DFT results

Task: estimate the DFT (PBEsol) result for HfZrO4 [P-4m2] (+4.5% shear strain between [001] and [110]).
Answer: energy relative to the unstrained cell 2.126 meV/atom and shear stress 1.410 GPa

Q: What does SCAN+rVV10 give for wurtzite indium monophosphide (+1.5% uniaxial strain along [1-100])?
A: The energy relative to the unstrained cell is 1.189 meV/atom and the uniaxial stress, positive in tension is 1.194 GPa.

Q: What does r2SCAN meta-GGA give for HfCu₂Ba₂Se₃S₂ [C2/m]?
A: The volume is 24 Å³ per atom.

Task: estimate the DFT (PBEsol) result for Sb₂GaN₂As [P3m1] (remark: without LO-TO splitting).
Answer: top optical phonon 515 cm⁻¹

Q: What does r2SCAN meta-GGA give for InPt₅Ge [P4/mmm]?
A: The volume is 16 Å³ per atom.

Q: What does PBEsol+D3(BJ) give for SnGa₃Ba₂ [Pmm2]?
A: The volume is 28 Å³ per atom.

Q: What does DFT (PBEsol) give for AgPdYMg [F-43m]?
A: The elastic constant C13 is 72.40 GPa, the elastic constant C33 is 114.5 GPa, the elastic constant C44 is 20.55 GPa, the Drude plasma energy (in the basal plane) is 5.984 eV, the Drude plasma energy (along c) is 5.965 eV and the resistivity times mean free path, ρλ (in the basal plane) is 9.483 10⁻¹⁶ Ω m².

Q: What does B3PW91 give for PdP₂ (palladium diphosphide) [C2/c] (-2.4% uniaxial strain along [001], other dimensions held)?
A: The calculated smallest direct gap is 1.854 eV.

Task: estimate the PBEsol on HSE06 bands + spin-orbit coupling result for N (elemental nitrogen) [Immm].
Answer: electron mobility at 300 K (mean over directions) 10.27 cm²/(V s)

Q: What does evGW@r2SCAN give for In5AlN6 [P31m]?
A: The calculated band gap is 0.8 eV.

Task: estimate the r2SCAN meta-GGA result for In₂B₃P₂Sb₃ [Imm2].
Answer: calculated band gap 0.0 eV

Task: estimate the HSE12s result for BaY₂O₄ (barium yttrium oxide) [Cmcm] (remark: doubtful).
Answer: hole mass (harmonic mean over directions) 2.392 m_e

Q: What does r2SCAN meta-GGA give for pyrochlore lutetium stannate?
A: The calculated band gap is 3.5 eV.

Task: estimate the DFT (PBEsol) result for HfSi₂C₃ [P3m1].
Answer: energy of formation -0.1 eV per atom

Q: What does DFT (PBEsol) give for In₅Ti₃ [Pmmm]?
A: The density of states within about 0.2 eV of the Fermi level is 0.626 states/eV per atom, the shear modulus (Hill average) is 50.94 GPa, the Young's modulus (Hill average) is 129.7 GPa, the Poisson's ratio (Hill average) is 0.273, the longitudinal speed of sound in a polycrystal is 4.614 km/s and the transverse speed of sound in a polycrystal is 2.577 km/s.

Q: What does HSE06 hybrid DFT give for BiIrS [Pca2₁] (on the lattice of IrSbS)?
A: The calculated smallest direct gap is 1.679 eV.

Task: estimate the HSE06 hybrid DFT result for SnCuHf [P6₃mc].
Answer: volume 18 Å³ per atom

Task: estimate the optB88-vdW result for hexagonal zirconium(II) oxide.
Answer: calculated band gap 0.0 eV

Task: estimate the rVV10 result for ordered Sn₀.₅Ge₀.₅S₀.₅Se₀.₅ [Pmn2₁].
Answer: hole mass (harmonic mean over directions) 0.460 m_e, shear modulus (Hill average) 16.26 GPa, Young's modulus (Hill average) 41.16 GPa and Poisson's ratio (Hill average) 0.266

Q: What does PBEsol+DMFT give for AgPdZr₄ [Cmmm]?
A: The largest lasting moment of a d shell in the paramagnet is 0.013 μB, the largest instantaneous moment of a d shell is 0.748 μB and the mass enhancement of the quasiparticles is 1.003.

Task: estimate the r2SCAN+rVV10 result for Al₃Ru₄Zr [P4/mmm].
Answer: energy of formation -0.7 eV per atom

Q: What does WC give for InPO₄ (indium orthophosphate) [I-4]?
A: The energy of formation is -1.9 eV per atom.

Q: What does r2SCAN meta-GGA give for herzenbergite (stannous sulfide) (-2.4% biaxial strain in the (010) plane)?
A: The energy relative to the unstrained cell is 3.851 meV/atom and the mean in-plane stress, positive in tension is -1.060 GPa.

Task: estimate the r2SCAN meta-GGA result for RbCsSbF₅ [Amm2] (-0.8% biaxial strain in the (100) plane) (remark: without LO-TO splitting).
Answer: top optical phonon 539 cm⁻¹

Q: What does r2SCAN meta-GGA give for ZnCuPd [I4mm]?
A: The lowest optical phonon at the zone centre (negative if imaginary) is 160.3 cm⁻¹.

Q: What does HSEsol give for Be5STe4 [R3m] (-1% biaxial strain in the (10-10) plane)?
A: The calculated smallest direct gap is 2.620 eV.

Q: What does DFT (PBEsol) give for Mo5Pt [Cmmm] (on the lattice of V5Pt)?
A: The lowest optical phonon at the zone centre (negative if imaginary) is -89.22 cm⁻¹.

Q: What does PET-MAD-S 1.6 (machine-learned potential) give for Ga5P2AsSb2 [I-4m2]?
A: The bulk modulus is 62 GPa.

Task: estimate the SevenNet-0 (machine-learned potential) result for AgScBaS₂Se [Cmcm].
Answer: volume 24 Å³ per atom

Q: What does DFT (PBEsol) give for ordered Mg₀.₅Cd₀.₅Be₂Te₃ [P3]?
A: The energy of formation is -0.4 eV per atom.

Q: What does r2SCAN meta-GGA give for Pt8Ni2ZnHg [I4/mmm]?
A: The lattice constant a is 3.937 Å, the lattice constant c is 22.85 Å, the density is 18.23 g/cm³ and the mean distance to the nearest neighbour is 2.688 Å.

Q: What does WC give for ZrCu₂As₂ [P-3m1]?
A: The volume is 17 Å³ per atom.